DFT results

Within scalar-relativistic CCSD(T), an isolated neutral Zr–Zr atom pair (lowest electronic state found, head-on collision, by centre-of-mass energy) (remark: not checked against measurements) is found to have a distance of closest approach r_0 at E = 1000 eV of 0.652 angstrom.

Within scalar-relativistic PBE0, an isolated pair of neutral Cl and Mo atoms (lowest electronic state found, head-on collision, by centre-of-mass energy) (remark: not checked against measurements) is found to have a distance of closest approach r_0 at E = 1000 eV of 0.547 angstrom and a distance of closest approach r_0 at E = 3000 eV of 0.3743 angstrom.

the tellurium–rhenium neutral-atom pair in isolation (lowest electronic state found, head-on collision, by centre-of-mass energy) was studied in scalar-relativistic PBE0 (remark: not checked against measurements), where its distance of closest approach r_0 at E = 1000 eV equals 0.752 angstrom and its distance of closest approach r_0 at E = 3000 eV equals 0.554 angstrom.

Within scalar-relativistic LDA, the nickel–selenium neutral-atom pair in isolation (lowest electronic state found, head-on collision, by centre-of-mass energy) (remark: not checked against measurements) is found to have a distance of closest approach r_0 at E = 1 eV of 1.545 angstrom, a distance of closest approach r_0 at E = 3 eV of 1.496 angstrom, a distance of closest approach r_0 at E = 10 eV of 1.380 angstrom, a distance of closest approach r_0 at E = 30 eV of 1.211 angstrom, a distance of closest approach r_0 at E = 100 eV of 0.988 angstrom and a distance of closest approach r_0 at E = 300 eV of 0.788 angstrom.

the germanium–barium neutral-atom pair in isolation (lowest electronic state found, head-on collision, by centre-of-mass energy) was studied in scalar-relativistic LDA (remark: not checked against measurements), where its distance of closest approach r_0 at E = 1 eV equals 2.045 angstrom, its distance of closest approach r_0 at E = 3 eV equals 1.928 angstrom, its distance of closest approach r_0 at E = 10 eV equals 1.719 angstrom, its distance of closest approach r_0 at E = 30 eV equals 1.473 angstrom, its distance of closest approach r_0 at E = 100 eV equals 1.171 angstrom and its distance of closest approach r_0 at E = 300 eV equals 0.908 angstrom.

the cadmium–indium neutral-atom pair in isolation (lowest electronic state found, head-on collision, by centre-of-mass energy) was studied in scalar-relativistic LDA (remark: not checked against measurements), where its distance of closest approach r_0 at E = 1000 eV equals 0.716 angstrom and its distance of closest approach r_0 at E = 3000 eV equals 0.518 angstrom.

Within scalar-relativistic ωB97M-V, the silicon–cobalt neutral-atom pair in isolation (lowest electronic state found, head-on collision, by centre-of-mass energy) (remark: not checked against measurements) is found to have a distance of closest approach r_0 at E = 1 eV of 1.598 angstrom, a distance of closest approach r_0 at E = 3 eV of 1.510 angstrom, a distance of closest approach r_0 at E = 10 eV of 1.332 angstrom, a distance of closest approach r_0 at E = 30 eV of 1.115 angstrom, a distance of closest approach r_0 at E = 100 eV of 0.878 angstrom and a distance of closest approach r_0 at E = 300 eV of 0.672 angstrom.

Within scalar-relativistic r2SCAN, the arsenic–rubidium neutral-atom pair in isolation (lowest electronic state found, head-on collision, by centre-of-mass energy) (remark: not checked against measurements) is found to have a distance of closest approach r_0 at E = 1000 eV of 0.615 angstrom and a distance of closest approach r_0 at E = 3000 eV of 0.4305 angstrom.

an isolated neutral Cl–Cl atom pair (lowest electronic state found, head-on collision, by centre-of-mass energy) was studied in scalar-relativistic MP2 (remark: not checked against measurements), where its distance of closest approach r_0 at E = 1000 eV equals 0.4397 angstrom.

an isolated pair of neutral H and Ir atoms (lowest electronic state found, head-on collision, by centre-of-mass energy) was studied in scalar-relativistic PBE0 (remark: not checked against measurements), where its distance of closest approach r_0 at E = 300 eV equals 0.3732 angstrom, its distance of closest approach r_0 at E = 1000 eV equals 0.2244 angstrom and its distance of closest approach r_0 at E = 3000 eV equals 0.1307 angstrom.

the hydrogen–tin neutral-atom pair in isolation (lowest electronic state found, head-on collision, by centre-of-mass energy) was studied in scalar-relativistic r2SCAN (remark: not checked against measurements), where its distance of closest approach r_0 at E = 1000 eV equals 0.2016 angstrom and its distance of closest approach r_0 at E = 3000 eV equals 0.1079 angstrom.

Within scalar-relativistic CCSD(T), the lithium–silver neutral-atom pair in isolation (lowest electronic state found, head-on collision, by centre-of-mass energy) (remark: not checked against measurements) is found to have a distance of closest approach r_0 at E = 1000 eV of 0.3254 angstrom and a distance of closest approach r_0 at E = 3000 eV of 0.1927 angstrom.

an isolated pair of neutral Nb and Xe atoms (lowest electronic state found, head-on collision, by centre-of-mass energy) was studied in scalar-relativistic ωB97M-V (remark: not checked against measurements), where its distance of closest approach r_0 at E = 1000 eV equals 0.711 angstrom and its distance of closest approach r_0 at E = 3000 eV equals 0.508 angstrom.

Within scalar-relativistic MP2, an isolated pair of neutral O and Ti atoms (lowest electronic state found, head-on collision, by centre-of-mass energy) (remark: not checked against measurements) is found to have a distance of closest approach r_0 at E = 1000 eV of 0.3619 angstrom and a distance of closest approach r_0 at E = 3000 eV of 0.2231 angstrom.

an isolated pair of neutral Mn and I atoms (lowest electronic state found, head-on collision, by centre-of-mass energy) was studied in scalar-relativistic PBE0 (remark: not checked against measurements), where its distance of closest approach r_0 at E = 1 eV equals 1.941 angstrom, its distance of closest approach r_0 at E = 3 eV equals 1.838 angstrom, its distance of closest approach r_0 at E = 10 eV equals 1.643 angstrom, its distance of closest approach r_0 at E = 30 eV equals 1.410 angstrom, its distance of closest approach r_0 at E = 100 eV equals 1.122 angstrom and its distance of closest approach r_0 at E = 300 eV equals 0.868 angstrom.

the indium–thallium neutral-atom pair in isolation (lowest electronic state found, head-on collision, by centre-of-mass energy) was studied in scalar-relativistic PBE0 (remark: not checked against measurements), where its distance of closest approach r_0 at E = 300 eV equals 1.027 angstrom, its distance of closest approach r_0 at E = 1000 eV equals 0.768 angstrom and its distance of closest approach r_0 at E = 3000 eV equals 0.565 angstrom.

Within scalar-relativistic r2SCAN, the oxygen–cesium neutral-atom pair in isolation (lowest electronic state found, head-on collision, by centre-of-mass energy) (remark: not checked against measurements) is found to have a distance of closest approach r_0 at E = 1 eV of 1.563 angstrom, a distance of closest approach r_0 at E = 3 eV of 1.487 angstrom, a distance of closest approach r_0 at E = 10 eV of 1.338 angstrom, a distance of closest approach r_0 at E = 30 eV of 1.158 angstrom, a distance of closest approach r_0 at E = 100 eV of 0.932 angstrom and a distance of closest approach r_0 at E = 300 eV of 0.702 angstrom.

the phosphorus–barium neutral-atom pair in isolation (lowest electronic state found, head-on collision, by centre-of-mass energy) was studied in scalar-relativistic ωB97M-V (remark: not checked against measurements), where its distance of closest approach r_0 at E = 1 eV equals 2.001 angstrom, its distance of closest approach r_0 at E = 3 eV equals 1.886 angstrom, its distance of closest approach r_0 at E = 10 eV equals 1.675 angstrom, its distance of closest approach r_0 at E = 30 eV equals 1.430 angstrom, its distance of closest approach r_0 at E = 100 eV equals 1.129 angstrom and its distance of closest approach r_0 at E = 300 eV equals 0.832 angstrom.

Within scalar-relativistic CCSD(T), an isolated pair of neutral Be and Ne atoms (lowest electronic state found, head-on collision, by centre-of-mass energy) (remark: not checked against measurements) is found to have a distance of closest approach r_0 at E = 1 eV of 1.790 angstrom, a distance of closest approach r_0 at E = 3 eV of 1.280 angstrom, a distance of closest approach r_0 at E = 10 eV of 0.987 angstrom, a distance of closest approach r_0 at E = 30 eV of 0.778 angstrom, a distance of closest approach r_0 at E = 100 eV of 0.566 angstrom and a distance of closest approach r_0 at E = 300 eV of 0.3635 angstrom.

Within scalar-relativistic LDA, the magnesium–tantalum neutral-atom pair in isolation (lowest electronic state found, head-on collision, by centre-of-mass energy) (remark: not checked against measurements; lacks spin-orbit coupling, which matters here) is found to have a distance of closest approach r_0 at E = 1 eV of 2.106 angstrom, a distance of closest approach r_0 at E = 3 eV of 1.915 angstrom, a distance of closest approach r_0 at E = 10 eV of 1.593 angstrom, a distance of closest approach r_0 at E = 30 eV of 1.303 angstrom and a distance of closest approach r_0 at E = 100 eV of 1.011 angstrom.

the sodium–iron neutral-atom pair in isolation (lowest electronic state found, head-on collision, by centre-of-mass energy) was studied in scalar-relativistic r2SCAN (remark: not checked against measurements), where its distance of closest approach r_0 at E = 1 eV equals 1.861 angstrom, its distance of closest approach r_0 at E = 3 eV equals 1.653 angstrom, its distance of closest approach r_0 at E = 10 eV equals 1.375 angstrom, its distance of closest approach r_0 at E = 30 eV equals 1.118 angstrom, its distance of closest approach r_0 at E = 100 eV equals 0.855 angstrom and its distance of closest approach r_0 at E = 300 eV equals 0.614 angstrom.

the silicon–platinum neutral-atom pair in isolation (lowest electronic state found, head-on collision, by centre-of-mass energy) was studied in scalar-relativistic MP2 (remark: not checked against measurements; lacks spin-orbit coupling, which matters here), where its distance of closest approach r_0 at E = 1 eV equals 1.575 angstrom, its distance of closest approach r_0 at E = 3 eV equals 1.534 angstrom, its distance of closest approach r_0 at E = 10 eV equals 1.431 angstrom, its distance of closest approach r_0 at E = 30 eV equals 1.268 angstrom, its distance of closest approach r_0 at E = 100 eV equals 1.039 angstrom and its distance of closest approach r_0 at E = 300 eV equals 0.810 angstrom.

an isolated pair of neutral Al and Ga atoms (lowest electronic state found, head-on collision, by centre-of-mass energy) was studied in scalar-relativistic CCSD(T) (remark: not checked against measurements), where its distance of closest approach r_0 at E = 1 eV equals 1.857 angstrom, its distance of closest approach r_0 at E = 3 eV equals 1.717 angstrom, its distance of closest approach r_0 at E = 10 eV equals 1.472 angstrom, its distance of closest approach r_0 at E = 30 eV equals 1.186 angstrom, its distance of closest approach r_0 at E = 100 eV equals 0.898 angstrom and its distance of closest approach r_0 at E = 300 eV equals 0.684 angstrom.

the zirconium–tantalum neutral-atom pair in isolation (lowest electronic state found, head-on collision, by centre-of-mass energy) was studied in scalar-relativistic ωB97M-V (remark: not checked against measurements), where its distance of closest approach r_0 at E = 300 eV equals 0.935 angstrom, its distance of closest approach r_0 at E = 1000 eV equals 0.699 angstrom and its distance of closest approach r_0 at E = 3000 eV equals 0.516 angstrom.